DFT results

At the DFT (r2SCAN) level, S for Si in plane 1 (site 1, with 2 Ti and 5 Si as neighbours) at a contact of amorphous Ti0.62Si0.38 on Si, sample 2 shows a volume added by the dopant of -8.53 Å³, an energy left once the dopant is taken out of 0.00065 eV and a volume change left once the dopant is taken out, in size of 0.23 Å³.